DFT results

Ca2Pt4Ga3Sn (space group #115) / r2SCAN (remark: metallic, and in good metals electrons carry most of the heat) / bulk over shear modulus: 3.86 / longitudinal sound speed: 3.91 km/s / transverse sound speed: 1.71 km/s / mean sound speed: 1.94 km/s / Debye temperature: 215 K / minimum lattice thermal conductivity: 0.57 W/(m K)